Simulation summary

* pyrite-type SiN₂, Cl_Si center, 1 of 16 replaced: r2SCAN+D4 net spin magnetic moment per cell 1 Bohr magnetons, maximum spin magnetic moment on a single atom 0.268 Bohr magnetons
* SrAgAl2Si (Imm2), (010) surface, 8.8 Å film: HSE06 N(E) within ~0.2 eV of EF 0.263 states/eV per atom